compound	space group	case	method	result
GeMgO3 ilmenite	-	-	hybrid DFT (HSE06)	net magnetic moment 0.00 μB/atom
B4DyMo	Pbam, no. 55	-	r2SCAN+rVV10	formation energy -0.71 eV/atom
Lu2NiAg	Fm-3m	(110) surface, slab: large	BEEF-vdW, on RPBE's structures	adsorption energy of H by BEEF-vdW -0.55 eV; adsorption energy of S by BEEF-vdW -2.81 eV; adsorption energy of H less that of S by BEEF-vdW 2.26 eV
Cd2Te3Zn	Cc, no. 9	-	hybrid DFT (HSE06)	calculated least direct gap 1.70 eV
Mn2RhTe6	P-31m, no. 162	-	DFT (r2SCAN)	density 6.77 g/cm³; energy above competing phases 27 meV/atom; cohesive energy 3.24 eV/atom; states at Fermi level 0.27 per eV per atom
orthorhombic CaO6Ta2	-	-	HSE06 (on a learned potential's structures, which DFT didn't relax again where its forces were small, with any size correction from that potential's own relaxations, and in HSE06's lattice)	migration barrier for interstitial Cu along the easiest path, by HSE06 1.199 eV
ordered In0.75Al0.25N	Cm, no. 8	Co interstitial defect	DFT (r2SCAN)	volume that one added Co atom takes up 16.1 Å³; change of the cell's net moment with one Co atom added 1.47 μB
Bi2S2Se(100) surface	Pnma, no. 62	slab: large	the study of adsorption in HSE06+D4 (starting from r2SCAN+rVV10's structures)	adsorption energy of CO by HSE06+D4 -0.11 eV
Al2O15Ti7	C2/m, no. 12	-	DFT (r2SCAN)	density 4.17 g/cm³; energy above competing phases 5 meV/atom; cohesive energy 6.70 eV/atom; states at Fermi level 0.28 per eV per atom
Zr4CoCu	I422	(112) surface	DFT (r2SCAN)	work function 3.62 eV
AgHgO2	P-1	-	DFT (r2SCAN)	net magnetic moment 0.00 μB/atom
Mn3Sn2	Pnma	(101) surface	DFT (r2SCAN)	work function 4.40 eV